First-principles data

Within DD-RSH-CAM, C4H6O2 [P21/c] is found to have a calculated band gap of 7.12 eV. Within r2SCAN, Ti₄CuMg₃N₈ [P1] is found to have a formation energy of -1.38 eV per atom. HfMgO₃ [P4mm] was studied in LDA, where its calculated band gap equals 2.00 eV. NiCo₄RuAl₄ [P4/mmm] was studied in LDA (remark: doubtful), where its total magnetic moment per atom equals 0.21 μB/atom. rock-salt YN [Fm-3m] (-0.8% biaxial strain in the (110) plane) was studied in MACE-MPA-0+D3(BJ) (machine-learned potential), where its strain energy equals 2.203 meV per atom and its avg. in-plane stress (+ = tension) equals -3.086 GPa. Within PBEsol, Ni₅RuSi₆ [Pmm2] is found to have a crystal density of 6.713 g/cm3, a mean nearest-neighbour distance of 2.327 angstrom, an a of 2.957 angstrom, a lattice parameter b of 3.294 angstrom, a unit-cell edge length c of 14.30 angstrom and an average distance from the Ru site to its 6 nearest neighbors of 2.427 angstrom. Within LDA (VWN), Sr2Zr2N5 [P4/mmm] is found to have a calculated band gap of 0.00 eV. Within HSEsol, AuMgSb [F-43m] (+2% biaxial (001) strain at constant perpendicular cell length) is found to have an average DOS within approximately ±0.2 eV of the Fermi level of 0.110 states/eV per atom, a strain energy of 9.377 meV per atom and an avg. in-plane stress (+ = tension) of 3.282 GPa. CO₂ [P4₂/mnm] (P42/mnm symmetry prior to optimization) was studied in r2SCAN (remark: doubtful: it includes the strain energy of another functional's geometry), where its formation energy equals -1.35 eV per atom. Within LAK, an ultrathin sheet of AgF is found to have an ionisation energy of 5.37 eV. Within mBEEF, InGa2BP4 [R3m] (remark: doubtful: it includes the strain energy of another functional's geometry) is found to have a formation energy of -0.16 eV per atom. SnPtU [P-62m] (under uniaxial strain of +1.5% in the [1-100] direction) was studied in r2SCAN, where its average DOS within approximately ±0.2 eV of the Fermi level equals 0.741 states/eV per atom, its spin polarization near the Fermi level equals 68.85 %, its largest atomic spin magnetic moment equals 2.592 Bohr magnetons and its uniaxial tensile stress (negative in compression) equals 1.683 GPa. Within r2SCAN, ScHf₂Mg₂ [I4/mmm] (lattice fixed to that of Mg₂Hf₂Ti) is found to have a mean nearest-neighbour distance of 3.018 angstrom and an average distance from the Sc site to its 12 nearest neighbors of 3.122 angstrom. Within N12, Zr2Ta3NbN2 [P4mm] (+1.6% biaxial strain in the (001) plane, other dimensions held) is found to have an average DOS within approximately ±0.2 eV of the Fermi level of 0.653 states/eV per atom. Within r2SCAN, GaY₃O [Pm-3m] is found to have a formation energy of -1.57 eV per atom. Nb₂NaKSe₆ [Cmm2] was studied in WC (remark: doubtful: it includes the strain energy of another functional's geometry), where its formation energy equals -0.82 eV per atom. rock-salt ZrS was studied in PBEsol, where its v_t (polycrystal) equals 3.069 km s⁻¹ and its θ_D from elastic constants equals 396.7 K. Within M06-SX, GeSi₃C₃Sn [P3m1] (under uniaxial strain of -1% in the [0001] direction) is found to have a calculated band gap of 0.00 eV. Within rVV10, BTe₃O₃F₁₅ [P6₃/m] is found to have a CBM effective mass of 1.15 m_e. Co₂PdB [Cmcm] was studied in GAM (remark: doubtful), where its formation energy equals -0.11 eV per atom. AlInS₂ [Cm] was studied in HSE06, where its formation energy equals -0.88 eV per atom. Cd2AsCl [R3m] was studied in WC, where its formation energy equals -0.32 eV per atom. CaLaIrZn [Amm2] (-2.25% uniaxial strain along [001], other dimensions held) was studied in HSE06, where its calculated band gap equals 0.00 eV. Within PBEsol, Cd₂UP₂O₁₀ [C2/m] is found to have a bulk modulus B_0 of 73 GPa. Ru₂As₃P [Pm] was studied in r2SCAN+rVV10, where its median optical excitation energy equals 3.755 eV. Within PBEsol, RbTe₃ [C2/m] is found to have a formation energy of -0.37 eV per atom. Within r2SCAN, Cr7Ni [Im-3m] (remark: doubtful) is found to have an average DOS within approximately ±0.2 eV of the Fermi level of 0.496 states/eV per atom, a spin polarization near the Fermi level of 83.44 % and a largest atomic spin magnetic moment of 2.659 Bohr magnetons. AuSr₂AsO₆ [C2/m] was studied in PBEsol, where its total (electronic + ionic) dielectric constant equals 14.3. Within PBEsol, Ni₂RuCdC [P4/mmm] (under uniaxial strain of +4.5% in the [100] direction) is found to have an average DOS within approximately ±0.2 eV of the Fermi level of 0.467 states/eV per atom, a strain energy of 17.66 meV per atom and a uniaxial tensile stress (negative in compression) of 10.20 GPa. Within r2SCAN, Mn₂BaF₆ [P-31m] (lattice fixed to that of PbMn₂F₆) is found to have a total magnetic moment per atom of 1.11 μB/atom. InGaAlSb3 [Pm] was studied in r2SCAN, where its average DOS within approximately ±0.4 eV of the Fermi level equals 0.436 states/eV per atom. C6H10Te6 [C2] (at 6 GPa) was studied in LDA, where its average DOS within approximately ±0.4 eV of the Fermi level equals 0.161 states/eV per atom.